r2SCAN meta-GGA run on GaAg6Mg (P4/mmm, no. 123) finished: average Bader volume of Mg = 6.2 Å³, average Bader volume of Ag = 19.2 Å³, average Bader volume of Ga = 15.8 Å³
r²SCAN+rVV10 run on PbSrK2Br6 (P2_1/c, no. 14) finished: average Bader volume of K = 22.4 Å³, average Bader volume of Sr = 19.3 Å³, average Bader volume of Pb = 25.0 Å³, average Bader volume of Br = 43.8 Å³
r2SCAN meta-GGA run on Mg4Pt2AgAu (R-3m) finished: average Bader volume of Mg = 5.4 Å³, average Bader volume of Pt = 30.0 Å³, average Bader volume of Ag = 23.0 Å³, average Bader volume of Au = 27.1 Å³
r²SCAN+rVV10 run on C14H10F2N2 (P21/c) finished: average Bader volume of C = 10.0 Å³, average Bader volume of H = 6.3 Å³, average Bader volume of N = 15.0 Å³, average Bader volume of F = 16.4 Å³
r2SCAN meta-GGA run on Rh4NiMg5 (P4/mmm, no. 123) finished: average Bader volume of Mg = 5.2 Å³, average Bader volume of Ni = 21.5 Å³, average Bader volume of Rh = 24.6 Å³
r2SCAN meta-GGA run on Zr6RhZn5 (Immm) finished: average Bader volume of Zr = 16.2 Å³, average Bader volume of Rh = 24.6 Å³, average Bader volume of Zn = 19.5 Å³
r²SCAN+rVV10 run on NaCSO3Cl3·H2O (P2_1/c, no. 14) finished: average Bader volume of Na = 8.7 Å³, average Bader volume of H = 2.0 Å³, average Bader volume of C = 6.3 Å³, average Bader volume of S = 4.7 Å³, average Bader volume of Cl = 28.5 Å³, average Bader volume of O = 17.4 Å³
r²SCAN+rVV10 run on Nd2(C2O4)3·6H2O (P-1, no. 2) finished: average Bader volume of Nd = 15.6 Å³, average Bader volume of H = 1.8 Å³, average Bader volume of C = 5.0 Å³, average Bader volume of O = 16.3 Å³